Simulation summary

HSE06 predicts that SrBiAsO<sub>6</sub> [P312, #149] (remark: doubtful: it includes the strain energy of another functional's geometry) has a formation energy from the elements of -1.54 eV per atom.